Calculations on cubic Ag-Au-Bi compound AgAu2Bi (F-43m) (in the unit cell of AgAu2Sn) with WC yield an average DOS within approximately ±0.2 eV of the Fermi level of 0.391 states/eV per atom and an average Fermi velocity of 9.991 10⁵ m/s.
With PW91, we obtain for monoclinic WMoN3F3 (Cm) (biaxial ε∥ = +2.4%, (100) plane) an average DOS within approximately ±0.2 eV of the Fermi level of 0.394 states/eV per atom.
Calculations on TaV2WSi4 (Pmmm) (at 4 GPa) with PW91 yield an average DOS within approximately ±0.2 eV of the Fermi level of 0.625 states/eV per atom.
Calculations on FeCo2Pt (P2/m) (+1.12% shear strain between [010] and [100]) with PBEsol yield an average DOS within approximately ±0.2 eV of the Fermi level of 0.911 states/eV per atom, an average Fermi velocity of 2.970 10⁵ m/s, a DOS spin polarization near EF of -59.59 %, a largest atomic spin magnetic moment of 2.660 μB, an E_strained − E_unstrained of 0.574 meV/atom and a shear stress τ of 1.426 GPa.
With PBEsol, we obtain for tetragonal strontium calcium aluminum oxide SrCaAl2O6 (P4/mmm) (-1.5% strain applied along the [001] axis) an average DOS within approximately ±0.2 eV of the Fermi level of 0.637 states/eV per atom.
Calculations on tetragonal ordered Si0.5Ge0.5 (I-4m2) with PBEsol yield an average DOS within approximately ±0.2 eV of the Fermi level of 0.360 states/eV per atom and an average Fermi velocity of 13.33 10⁵ m/s.
With PBE, we obtain for orthorhombic Pt-Ag-Cu-Al compound PtAgCuAl (Pmmm) an average DOS within approximately ±0.2 eV of the Fermi level of 0.374 states/eV per atom and an average Fermi velocity of 7.055 10⁵ m/s.
With PBE, we obtain for hexagonal Sr-Ga compound SrGa2 (P6/mmm) an average DOS within approximately ±0.2 eV of the Fermi level of 0.434 states/eV per atom and an average Fermi velocity of 5.654 10⁵ m/s.
Calculations on CoAg (P-6m2) with PBEsol yield an average DOS within approximately ±0.2 eV of the Fermi level of 1.141 states/eV per atom, an average Fermi velocity of 2.999 10⁵ m/s, a DOS spin polarization near EF of -73.17 % and a largest atomic spin magnetic moment of 1.778 μB.
Calculations on NiRhAl2 (P4/mmm) (at 12 GPa) with LDA yield an average DOS within approximately ±0.2 eV of the Fermi level of 0.385 states/eV per atom.
Calculations on monoclinic tantalum ruthenium nitride Ta4Ru2N3 (C2/m) (biaxial ε∥ = +0.75%, (001) plane) with r²SCAN yield an average DOS within approximately ±0.2 eV of the Fermi level of 0.544 states/eV per atom, an E_strained − E_unstrained of 1.578 meV/atom and an average in-plane normal stress (+ tensile, − compressive) of 2.993 GPa.
With PBEsol, we obtain for tetragonal strontium titanium bismuth oxide Sr2TiBiO6 (P4/mmm) (in the unit cell of Sr2TiNbO6) an average DOS within approximately ±0.2 eV of the Fermi level of 0.084 states/eV per atom.